First-principles data

Formula; Space group; Case; Method; Remark; Result
CdZn4O5; R3m; +2% biaxial strain in the (0001) plane; DFT-r2SCAN; -; mean atomic volume 12.9 Å³/atom
Zn₃Sr₂; P-3m1; -; PET-OMat-S (machine-learned potential); without LO-TO splitting; maximum zone-center phonon frequency (no LO-TO splitting) 188 cm-1
Al₂InP₃; P3m1; at 2 gigapascals; DFT-r2SCAN; without LO-TO splitting; maximum zone-center phonon frequency (no LO-TO splitting) 458 cm-1
In₂ZnAu; P6₃/mmc; -; DFT-PBEsol; -; "density of states within about 0.2 eV of the Fermi energy 0.357 states/eV per atom; C11 107.9 GPa; C12 79.04 GPa; C13 40.82 GPa; C33 64.51 GPa; C44 0.20 GPa"
GaTiSi; Cmcm; under biaxial strain of -1.2% in the (001) plane; HISS; -; "density of states within about 0.2 eV of the Fermi energy 0.300 states/eV per atom; strain energy 3.788 meV/atom; direction-averaged in-plane stress σip (positive for tension) -3.543 GPa"
Cs₂TeBr₄I₂; C2/m; -; DFT-PBEsol; doubtful: it relaxed to a cell whose proportions differ from the given one's by over 8%; "harmonic mean of the directional hole effective masses 1.089 m_0; G_VRH 5.94 GPa; aggregate Young's modulus Y (VRH) 15.17 GPa; Poisson's ratio from the Hill-averaged bulk and shear moduli 0.277; aggregate compressional wave velocity VP 2.039 km s⁻¹"
Rb₂TeF₄Br₂; I4/mmm; -; DFT-r2SCAN; -; "average high-frequency dielectric constant 2.838; isotropically averaged refractive index n(λ → ∞) 1.685; linear birefringence (e-ray index minus o-ray index) 0.487"
MnPt5; Cmmm; -2% biaxial strain in the (010) plane; LDA+SOC; -; magnetic moment per atom 0.72 μB/atom